When S trapped at a vacancy of Mo in tetragonal MoSi$_2$ (molybdenum silicide) (I4/mmm) (nearest neighbors of S: 5 Si) is calculated with r²SCAN, the shortest sulfur-silicon distance is 2.08 Å and the off-center displacement of S from the vacancy at the nearest ideal Mo site is 0.85 Å.